First-principles data

When Zr$_{2}$PdCu$_{3}$Al$_{2}$ in P3m1 is calculated with HSE06, the calculated band gap is 0.00 eV.